Simulation summary

According to rev-vdW-DF2, the band of the umbrella of CH3 bonded to Al and Mo (one mode per cell) at the reacting site after the step AlHMe2 → AlMe2* + H* on Mo(110) with no preadsorbed species (in-plane cell area of 1.1 nm²) (remark: such values missed their lab check in r2SCAN+rVV10; the product may have lower forms) has a harmonic frequency of 1181 cm-1.
According to RPBE on r²SCAN geometries, the recoil ejection of Hf from the surface of rearranged form of bare monoclinic HfO2(001), then modified (O replaced by S: 0.9 per nm²) (kick along the outward normal to the Hf atom, which has 5 Hf-O and 1 Hf-S bonds to the surface and lies 0.88 Å below the highest atom, 1.06 nm² cell at 0 K) (remark: not checked against measurements) has an energy to remove a neutral Hf atom to infinity without relaxation of 21.17 eV.